| Crystal | Symmetry | Functional | Result |
|---|---|---|---|
| ordered Si0.5Ge0.25Sn0.25 | Pmm2 | B3PW91 | calculated smallest direct gap 1.395 eV |
| lanthanum tantalate (LaTaO4) | Pbca | HSE | calculated smallest direct gap 4.141 eV; hole effective mass m_h* harmonically averaged over directions 0.939 m_0 |